DFT results

PET-MAD-S 1.6 (machine-learned potential) gives As1 Lu1 O1 Zn1 [P4/nmm] a min. optical phonon freq. at Γ (imag. as negative) of 40.11 1/cm, an average κL at 300 K of 3.336 W/(m·K), a κ_lat ⊥ c at 300 K of 4.344 W/(m·K), a lattice thermal conductivity κL along c at 300 K of 1.320 W/(m·K) and an average lattice thermal conductivity of the isotopically pure crystal at 300 K of 3.346 W/(m·K).
HSE06 hybrid DFT gives As2 Fe1 [Pnnm] (pressure: 8 GPa) (remark: doubtful: the k-points may have missed a band edge, or a crossing of bands) a calculated band gap of 1.3 eV. In experiments on As2 Fe1 (marcasite, Pnnm) at ambient pressure, the band gap is 0.2 eV.
HSE06 hybrid DFT gives F5 K2 Mo1 [P4/mmm] (remark: not the ground state; doubtful: two programs disagree under PBEsol) a net spin moment of 0.4 Bohr magnetons per atom.
DFT (PBEsol) gives Ag2 I4 Zn1 [P-42m] a bulk modulus B of 18 GPa.